Calculated properties

r²SCAN gives Mg₄ScPS₄ (Pm, #6) a crystallographic density Dx of 2.78 g/cm^3, a formation energy with respect to competing phases of 40 meV/atom and an energy of cohesion of 4.25 eV/atom.
r²SCAN+rVV10 gives K₃Nb₂Cl₁₅ (C2, #5) a crystallographic density Dx of 2.44 g/cm^3 and an energy of cohesion of 3.46 eV/atom.